{"formula": "In2WO6 (indium tungsten oxide)", "sg": "P42/mnm", "case": "biaxial ε∥ = +1%, (001) plane", "xc": "PBE", "lowest Γ-point phonon frequency excluding acoustic modes (imaginary reported as negative) [cm⁻¹]": 56.55}